## a free-standing (001) film of 6 cation layers cut from monoclinic (P21/c) ZrO2, at +3% biaxial strain, bare
r2SCAN on r2SCAN+rVV10 geometries results
remark: not checked against measurements
surface formation energy (mean of both faces, relative to the equally strained crystal): 1.59 J m⁻²
energy above the unstrained bulk P21/c phase: 540.1 meV per cation
energy of the equally strained parent crystal relative to the unstrained bulk monoclinic (P21/c) phase: 68.0 meV per cation
absolute vacuum-level difference between the two surfaces: 0.00 eV

## unsupported ultrathin film of rutile-phase TiO2 (P42/mnm) consisting of 6 cation planes parallel to (100), 2×2 in-plane cell, uptake of 1 H2O per face per 54 Å²
one-shot HSE06 on r2SCAN+rVV10 orbitals and geometries results
remark: the same calculation in r2SCAN+rVV10 missed its lab check
surface formation energy (mean of both faces, relative to the crystal and free H2O at 0 K): 0.48 J m⁻²
average adsorption energy E_ads per H2O molecule, referenced to the clean slab (negative if favourable): -0.930 eV